DFT results

Interstitial Cu in zinc-blende InP (space group F-43m) was studied in DD-RSH-CAM, where its transition level below conduction band (+1/0) equals 0.00 eV.
Within hybrid DFT (HSE06), a substitutional Cl impurity at the S site (Cl_S) in tungstenite (tungsten(IV) sulfide) (space group P6_3/mmc, No. 194) is found to have a transition level above valence band (+1/0) of 1.11 eV and a transition level below conduction band (+1/0) of 0.48 eV.